{"formula": "O vacancy with added F near the Al2O3/In-terminated InAs(001) interface", "case": "0.4 Å into the amorphous Al2O3 from interface 1, the upper cation-terminated (001) face of InAs against Al2O3", "xc": "DFT-r2SCAN", "remark": "one site in one model; one charge is only metastable; includes a wider rearrangement of the stack; the same calculation in HSE06 missed its lab check", "transition level above valence band of InAs (+1/-1) [eV]": 1.01}
{"formula": "wurtzite AlN", "sg": "P63mc", "case": "Be on Al's site next to Zn on Al's site, charge -1, spin 1/2, about Cs symmetry, nucleus: N with 4 Al at 1.88 to 1.90 Å, 2.92 Å from the atom with the most spin, mean of 2 alike", "xc": "r2SCAN on HSE06 geometries", "quadrupole coupling eQVzz/h of ¹⁴N [MHz]": 0.14, "net spin on the atom (in its Voronoi cell) [electrons]": 0.032}
{"formula": "otherwise H-covered diamond(111)", "case": "reaction NH2* → NH2(g) (desorption of a radical) at a surface C atom, a neighbouring C bears H, 0.88 nm² cell", "xc": "r2SCAN+rVV10", "remark": "not checked against measurements", "desorption energy [eV]": 3.59}
{"formula": "tetragonal TiAl", "sg": "P4/mmm", "case": "Cl_i diffusion", "xc": "RPBE on rescaled r2SCAN geometries", "remark": "not checked against measurements; run without spin, though r2SCAN would give the crystal moments", "migration barrier for diffusion in three dimensions (without zero-point energy) [eV]": 1.56, "migration barrier for diffusion in three dimensions (with zero-point energy from r2SCAN) [eV]": 1.53}
{"formula": "clean TiN(100) surface", "case": "Si atom (in H2ISi; bonded to 2 H and I, and to Ti of the surface) of the adsorbed product of the step SiH2I2 → SiH2I* + I*, areal coverage of 0.86 per square nanometer", "xc": "r2SCAN on r2SCAN+rVV10 geometries", "remark": "the program warned about the relaxation's electronic state; the product may have lower forms", "Bader charge of Si (ground state) [e]": 1.32, "Bader charge of Si (with the core hole, counting its charge) [e]": 0.59, "adsorbate's gain of Bader electrons with the core hole (which overstates the charge transfer)": 0.80}
{"formula": "bare, unpassivated (-111) surface of the monoclinic polymorph of ZrO2", "case": "Ta atom (bonded to 5 N, and to O of the surface) of intact adsorbed Ta(NMe2)5, areal coverage of 0.75 per square nanometer", "xc": "HSE06 ΔSCF on r2SCAN+rVV10 geometries", "remark": "its lab check passed, but had no case like this; partly dissociated, with a bond stretched by over 18%; its calibration, in a metal, may not carry over; less sure for a transition metal in a compound", "core-level Ta 4f7/2 binding energy (from the vacuum level of the adsorbate-free surface, calibrated to one measured line) [eV]": 30.22}
{"formula": "C at the Si site with added H near the interface between SiO2 and 4H-SiC(11-20)", "case": "0.9 Å on the 4H-SiC side of interface 1", "xc": "DFT-HSE06", "remark": "one site in one model; a metastable level; its depth differs with its charge; this method missed its lab check", "transition level above valence band of 4H-SiC (+1/0) [eV]": 2.12, "transition level above valence band of 4H-SiC (0/-1) [eV]": 1.39}
{"formula": "amorphous phase of GeSe", "case": "reaction Ge-Se + NH3 → Ge-NH2 + H-Se of one molecule with one Ge-Se bond, single site chosen for a low-energy product: bond length 2.51 Å, Ge under attack with 3 Se neighbors, departing Se with 2 Ge neighbors and a bond angle of 101°", "xc": "r2SCAN+rVV10", "remark": "a learned potential made the glass", "zero-point correction to the energy of the molecule beside the bond before it reacts (relative to the free gas and the empty glass) [eV]": 0.12}
{"formula": "amorphous indium gallium zinc oxide with an atomic ratio of In:Ga:Zn = 2:3:1", "case": "O atom (bonded to 1 In and 3 Ga at 1.86 to 2.31 Å), defect-free, melt-quenched sample 8", "xc": "HSE06 on r2SCAN geometries", "remark": "such values missed their lab check; a learned potential made the glass", "quadrupole coupling C_Q of ¹⁷O [MHz]": 3.49}
{"formula": "(101)-oriented α-cristobalite SiO2 with 4.9 single surface silanol groups per square nanometer", "case": "etch step (*CH2)SiF3 + HF(g) + H2O(g) → *CH3 + H2O(g) + SiF4(g) (HF breaking the last Si-C back bond, with H2O as the proton's relay), computational cell spanning 1.63 nm² in the surface plane", "xc": "HSE06-D3(BJ)//r2SCAN+rVV10 with a CCSD(T) cluster correction", "remark": "r2SCAN+rVV10 missed its lab check on barriers", "activation barrier (from the adsorbed state) [eV]": 2.02, "transition-state energy (relative to the separated reactants) [eV]": 0.74, "reverse barrier (from the adsorbed products) [eV]": 2.48}
{"formula": "aqueous conversion of [Zr(C6H12NO3)(OH)(H2O)] (distorted octahedral, singlet, ligand bound by 3 alcohol O and 1 amine N) to [Zr(C6H12NO3)(OH)] (trigonal bipyramidal, singlet, ligand bound by 3 alcohol O and 1 amine N)", "case": "balanced by liquid water; ligand, in any protonation state: triethanolamine", "xc": "r2SCAN-D4/SMD//B3LYP-D4 with no outer waters", "remark": "not checked against measurements", "standard Gibbs energy change at 25 °C [kJ/mol]": -2.9}
{"formula": "rock-salt MgO supercell with 4 of its 16 Mg atoms replaced by Ba", "case": "P1, one SQS, σ_ij = 0, pseudocubic frame with a ≤ b ≤ c", "xc": "r2SCAN+rVV10", "remark": "this method missed its lab check; the rock-salt cell is probably only metastable; the rock-salt cell is partly reconstructed", "soft-mode frequency along a [cm-1]": 68, "soft-mode frequency along b [cm-1]": 97, "soft-mode frequency along c [cm-1]": 138, "soft-mode share of the ionic permittivity along a": 0.16, "soft-mode share of the ionic permittivity along c": 0.14}
{"formula": "organosilicate glass (SiCOH) with CH3/Si = 1/3 (Si30C10O55H30 model)", "case": "reaction Si-CH3 + CH3OH → Si-OCH3 + CH4 of one molecule with one Si-CH3 bond, lowest obtained in a survey of bonds of the same type", "xc": "rev-vdW-DF2 on r2SCAN+rVV10 geometries", "remark": "the same calculation in r2SCAN+rVV10 missed its lab check on reaction energies; the glass is a bond-switching model", "reaction energy (from the free gas and the empty glass, with the by-product removed to the gas, negative if favourable) [eV]": -1.30}
{"formula": "elementary step Ir(acac)3* → Ir(CH3C(O)CC(CH3)O)(acac)2* + H* on Ir(111) with 23.0 B nm⁻² preadsorbed", "case": "1.61 nm² cell, acac: acetylacetonate", "xc": "RPBE//rev-vdW-DF2", "remark": "the layer has a lower arrangement that the search missed; the barrier may be too high, as the path starts above the reactants' lowest state; the search may have missed a lower arrangement of the layer", "activation barrier from the adsorbed reactant [eV]": 2.55, "energy of the transition state relative to the gas-phase reactant [eV]": 2.32, "energy of the transition state less that on the clean surface, both relative to the gas [eV]": 0.24}
{"formula": "atomic Cl adsorbed on Ru(0001) precovered with 5.9 Cl per nm²", "case": "1.02 nm² cell", "xc": "optB88-vdW//rev-vdW-DF2", "remark": "the same calculation in rev-vdW-DF2 missed its lab check on clean surfaces", "adsorption energy (negative if bound) [eV]": -3.39, "change in adsorption energy from the clean surface (positive if weaker) [eV]": 0.54}
{"formula": "the reaction CH3CH(CH3)NH2* → CH3CH(CH3)NH* + H* on Co/Si-terminated CoSi2(110)", "xc": "harmonic transition-state theory on r2SCAN+rVV10//rev-vdW-DF2", "remark": "the same calculation in rev-vdW-DF2 missed its lab check on barriers", "log10 of the forward rate constant in s⁻¹ (200 °C)": 6.4, "log10 of the forward rate constant in s⁻¹ (300 °C)": 7.6, "log10 of the forward rate constant in s⁻¹ (400 °C)": 8.4, "log10 of the backward rate constant in s⁻¹ (300 °C, per site at unit coverages)": 1.9, "log10 of the reaction probability per collision from the gas (300 °C)": 0.0}